Relaxed structures from a DFT study of the aqueous equilibrium [Au(C3H3O4)(H2O)3]²⁺ ⇌ [Au(C3H3O4)(OH)(H2O)2]⁺ + H⁺; ligand, in any protonation state: malonate

They can include metastable forms and fragments. Learned potentials proposed many of the starting structures.

A dissolved species (1 Au, 3 C, 9 H and 7 O atoms, charge +2, singlet), relaxed in B3LYP-D4 in a continuum of water:
20
pbc="F F F"
Au 1.253 -1.019 -0.531
O 0.715 0.524 0.557
C -0.345 0.359 1.349
O -0.708 -0.706 1.801
C -1.085 1.668 1.51
C -1.815 2.018 0.228
O -1.715 1.418 -0.836
O -2.599 3.066 0.376
H -1.811 1.596 2.332
H -0.387 2.491 1.734
O -0.246 -0.526 -1.774
O 2.812 -1.415 0.696
O 1.876 -2.545 -1.751
H -3.057 3.274 -0.464
H -0.832 -1.294 -1.936
H -0.824 0.225 -1.386
H 2.976 -2.378 0.788
H 2.666 -1.065 1.6
H 1.763 -2.327 -2.699
H 1.363 -3.365 -1.594

A dissolved species (1 Au, 3 C, 9 H and 7 O atoms, charge +2, singlet), relaxed in B3LYP-D4 in a continuum of water:
20
pbc="F F F"
Au 1.662 -1.003 -0.276
O -3.411 1.737 -0.785
C -2.22 1.224 -0.547
O -1.204 1.577 -1.12
C -2.294 0.144 0.529
C -0.914 -0.33 0.85
O -0.322 -0.988 -0.046
O -0.301 -0.03 1.936
H -2.879 -0.698 0.125
H -2.808 0.536 1.417
O 3.649 -1.066 -0.698
O 1.449 0.781 -1.315
O 1.91 -2.706 0.626
H 4.125 -1.667 -0.088
H 1.121 -2.861 1.176
H 0.514 1.122 -1.273
H 2.023 1.489 -0.966
H 4.084 -0.19 -0.627
H -0.832 0.504 2.562
H -3.353 2.423 -1.481

A dissolved species (1 Au, 3 C, 7 H and 6 O atoms, charge +2, singlet), relaxed in B3LYP-D4 in a continuum of water:
17
pbc="F F F"
Au -0.538 0.879 -0.501
O 0.527 -0.358 -1.594
C 1.217 -1.379 -1.095
O 1.841 -2.081 -1.862
C 1.261 -1.607 0.409
C -0.015 -1.413 1.149
O -0.828 -0.466 0.935
O -0.274 -2.248 2.088
H 1.666 -2.603 0.616
H 1.968 -0.861 0.827
O -0.368 2.235 -1.998
O -1.686 2.245 0.513
H -0.363 3.159 -1.67
H -1.228 2.57 1.316
H -2.53 1.852 0.817
H 0.454 2.113 -2.518
H -1.105 -2.036 2.568

A dissolved species (1 Au, 3 C, 7 H and 6 O atoms, charge +2, singlet), relaxed in B3LYP-D4 in a continuum of water:
17
pbc="F F F"
Au 0.323 0.201 1.387
O -1.386 -0.403 0.545
C -1.567 -0.556 -0.69
O -2.714 -0.958 -1.108
C -0.583 -0.267 -1.781
C 0.879 -0.336 -1.455
O 1.386 -0.171 -0.326
O 1.631 -0.547 -2.481
H -0.782 0.776 -2.105
H -0.802 -0.901 -2.65
O -0.579 0.503 3.079
O 2.025 0.749 2.336
H 1.813 1.181 3.191
H -1.421 0.952 2.873
H -3.359 -1.086 -0.379
H 2.586 -0.528 -2.253
H 2.552 1.391 1.817

A dissolved species with 12 outer waters (1 Au, 3 C, 33 H and 19 O atoms, charge +2, singlet), relaxed in B3LYP-D4 in a continuum of water:
56
pbc="F F F"
Au 1.632 0.331 -0.261
O 1.858 2.031 0.752
C 1.283 2.071 1.932
O 1.004 1.083 2.604
C 0.886 3.472 2.327
C -0.383 3.858 1.584
O -0.92 3.15 0.734
O -0.848 5.025 1.946
H 0.703 3.534 3.408
H 1.67 4.198 2.061
O -0.31 0.804 -0.454
O 3.587 -0.029 -0.069
O 1.353 -1.384 -1.289
H -1.694 5.28 1.435
H -0.95 0.081 0.005
H -0.505 1.681 -0.013
H 4.049 -0.216 -0.978
H 3.748 -0.846 0.561
H 0.72 -1.261 -2.125
H 0.863 -2.023 -0.654
O -2.233 0.371 -2.726
H -2.892 -0.083 -2.15
H -1.738 0.939 -2.113
O 1.472 -1.766 2.644
H 0.931 -2.168 1.931
H 1.295 -0.806 2.587
O -4.859 -3.348 -1.643
H -4.365 -3.718 -2.392
H -4.751 -4.002 -0.934
O 0.052 -2.776 0.434
H -0.77 -2.228 0.513
H -0.224 -3.689 0.26
O -0.159 -1.244 -3.282
H -0.955 -0.663 -3.116
H 0.285 -0.871 -4.06
O -1.734 0.316 3.055
H -0.807 0.626 3.038
H -1.791 -0.263 3.831
O 4.806 -0.533 -2.242
H 4.381 -1.38 -2.54
H 4.626 0.113 -2.944
O -3.975 -0.866 -0.949
H -4.761 -0.348 -0.719
H -4.306 -1.769 -1.193
O -1.806 -0.85 0.635
H -2.683 -0.855 0.167
H -1.921 -0.492 1.556
O 3.915 -1.934 1.557
H 3.993 -2.797 1.118
H 3.025 -1.942 2.012
O -2.998 5.823 0.729
H -2.863 5.948 -0.225
H -3.734 5.193 0.794
O 3.392 -2.783 -2.726
H 2.671 -2.439 -2.16
H 3.738 -3.556 -2.254
